{"formula": "the gas-phase dissociation GaMe2(CH2SiMe3)⁻ → GaMe(CH2SiMe3)⁻ + CH3", "xc": "ωB97M-V//ωB97X-D3(BJ)", "remark": "not checked against measurements; the ion is at best metastable", "ΔE of dissociation at 0 K [eV]": 2.02}
{"formula": "amorphous Al₂O₃ with 7.2 OH groups/nm²", "case": "C atom (bonded to 2 H and 2 C; C-C 1.52 to 1.53 Å) of intact adsorbed butanal, surface coverage 0.90 nm⁻²", "xc": "r2SCAN+rVV10", "remark": "one small patch, and a learned potential made the glass; the surface is metastable, as it has a lower form", "d(C–H) [Å]": 1.09, "height h above the top non-H atom of the adsorbate-free slab [Å]": 2.1}
{"formula": "beta-Si3N4", "sg": "P63/m", "case": "Sb on Si's site, charge +1, atom: N with 2 Si at 1.73 to 1.74 Å and 1 Sb at 1.93 Å, 1.9 Å from the defect", "xc": "r2SCAN ΔSCF", "remark": "such values missed their lab check", "N 1s binding energy shift with respect to the corresponding site in the pristine bulk [eV]": 0.91, "N 1s core-level shift with respect to the site-averaged pristine bulk value [eV]": 1.01, "initial-state contribution to the N 1s core-level shift relative to the same site in the perfect crystal [eV]": 1.24, "final-state relaxation contribution to the N 1s BE shift from the perfect-lattice value at the same site [eV]": -0.33}
{"formula": "Σ33 (225)[1-10] symmetric tilt grain boundary in CsCl-type NiAl", "xc": "r2SCAN meta-GGA", "remark": "a lower structure may exist; may depend on the cell's size", "shortest Al–Al interatomic distance [Å]": 2.62, "shortest Al–Ni interatomic distance [Å]": 2.29, "shortest Ni–Ni interatomic distance [Å]": 2.42}
{"formula": "amorphous In-Ga-Zn oxide (In:Ga:Zn = 1:1:4)", "case": "Ga atom (bonded to 4 O at 1.81 to 1.84 Å), defect-free, quenched sample 4", "xc": "r2SCAN meta-GGA", "remark": "such values missed their lab check; a learned potential made the glass", "⁷¹Ga NMR quadrupolar coupling parameter C_Q [MHz]": -11.1, "EFG tensor asymmetry": 0.61}
{"formula": "LaIr2B2C", "sg": "I4/mmm", "case": "r2SCAN structure", "xc": "r2SCAN with spin–orbit coupling + Boltzmann transport with a constant mean free path", "remark": "the same calculation in r2SCAN missed its lab check", "ordinary Hall coefficient R_0 at 295 K in a weak field parallel to a (negative for electron-like carriers) [×10⁻¹⁰ m³/C]": 3.98, "ordinary Hall coefficient R_0 in the low-field limit (T = 295 K, H ∥ c, negative for electrons) [×10⁻¹⁰ m³/C]": 1.75, "low-field ordinary Hall constant at 295 K, averaged over field directions (positive if hole-like) [×10⁻¹⁰ m³/C]": 3.24}
{"formula": "gas-phase reaction BeMe2 → BeMe + Me", "xc": "PBE0-D3(BJ)", "remark": "not checked against measurements", "DH_298 (bond dissociation enthalpy) [kJ mol⁻¹]": 377.6, "ΔrS(298 K, 1 bar) [J/(mol K)]": 142}
{"formula": "TaN(001)/a-SiO₂/TaN(001) stack with 4.0 × 10¹⁴ cm⁻² of additional O", "case": "heterointerface 1", "xc": "r2SCAN meta-GGA", "remark": "one small model of the interface", "N(Ta–O)/A across the electrode/oxide interface [per nm²]": 8.8, "mean Ta-O bond length across the electrode/oxide interface [Å]": 2.00}
{"formula": "Cu-doped (202̄1)[12̄10] symmetric tilt GB in hcp Ru", "case": "solute concentration at the boundary of 1 atom/0.72 nm²", "xc": "DFT (PBEsol)", "remark": "only its sign in r2SCAN was checked against measurements", "Rice-Wang change in work of separation per solute atom, solute left in its as-cleaved position (negative if embrittling) [eV]": -0.63}
{"formula": "tetragonal rutile stannic oxide", "case": "substitutional As on the Sn site", "xc": "HSE06 + a hydrogenic model with r2SCAN's band mass", "remark": "the host's gap may be too narrow; this method missed its lab check", "(0/+) charge transition level above the VBM [eV]": 2.84, "donor ionization energy (0/+) [eV]": 0.03}
{"formula": "zinc-blende BP", "sg": "F-43m", "case": "O on P's site, charge +1", "xc": "DFT (PBEsol)", "separation between the oxygen atom and each of its 3 nearest boron atoms [Å]": 1.65, "force constant k of the O–B stretch (3 nearest B atoms) [eV/Å²]": 1.7, "distance between O and its 4th closest B neighbour [Å]": 2.64, "O–B stretching force constant for the 4th nearest B atom [eV/Å²]": -1.8}
{"formula": "gaseous SiFCl3", "case": "name: trichlorofluorosilane", "xc": "B2GP-PLYP-D3(BJ)//ωB97X-D3(BJ)", "ionisation energy (vertical) [eV]": 12.02, "IE_ad [eV]": 11.63, "adiabatic electron affinity (AEA) [eV]": 0.55}
{"formula": "the gas-phase dissociation Si(OMe)2(OiPr)⁺ → Si(OMe)2 + OiPr⁺ (rearranged)", "xc": "ωB97M-V//ωB97X-D3(BJ)", "remark": "not checked against measurements", "ΔE of dissociation at 0 K [eV]": 2.48}
{"formula": "initially bare amorphous InGaZnO4, after adsorbing 7.7 HBr per nm²", "case": "removal of one surface atom as H2O(g), 1.16 nm² cell", "xc": "r2SCAN+rVV10", "remark": "not checked against measurements; a rebuilt layer, which a real surface needn't reach; an upper bound; one patch of a glass that a learned potential made", "energy of removal at the most favourable site found, using surface ligands where any are needed [eV]": 1.51}
{"formula": "oxygen vacancy (V_O) in a-Ga₂O₃", "case": "first shell of O site = 3 Ga, mean, n = 25 sites", "xc": "HSE06 hybrid DFT", "remark": "a learned potential made the glass; not checked against measurements", "lowest single-hop vacancy migration barrier, charge +2 [eV]": 0.62}
{"formula": "layered hexagonal (held flat) Al0.67Sc0.33N with B on 2.08% of the cation sites", "case": "stress-free, one quasi-random Al31Sc16BN48 cell", "xc": "DFT-LDA", "remark": "not checked against measurements", "lattice parameter a [Å]": 3.386, "c-axis length [Å]": 4.261}